Crystal, Case, Method, Result
"second transition state (TS2) of Hf–N bond cleavage by HCl in water, HfF3–NHHf(OH)3 cluster model of the oxidised hafnium nitride surface", "3 further explicit waters, etchant at 1 mol/L, its parts already together, a path on which the metal first binds the new group; at this point: Hf-N breaks", B3LYP-D4/C-PCM, Hf–N distance to the leaving group 3.470 Å; absolute value of the imaginary frequency 70 cm⁻¹
transition state in the aqueous cleavage of the Hf-N bond of HfF3-NHHf(OH)3 (a cluster model of the oxidised surface of a nitride of Hf) by water, "3 further explicit waters, in pure water, hydrolysis; at this point: Hf-N breaks", B3LYP-D4/C-PCM, Hf–N distance to the leaving group 3.513 Å; absolute value of the imaginary frequency 72 cm⁻¹
gas-phase reaction Hf(N(CH3)2)3Cp + cyclo[NHSiH2NHSiH2] → Hf(NHSiH2NHSiH2N(CH3)2)(N(CH3)2)2Cp, second reactant: a molecular model of a silazane ring of two Si; surface modeled: silicon nitride, ωB97X-D3(BJ), length of the first reactant's hafnium–nitrogen bond undergoing reaction 2.05 Å; Hf–N Mayer bond order in the first reactant (reacting bond) 1.04; Hirshfeld charge of Hf in the first reactant 0.63 e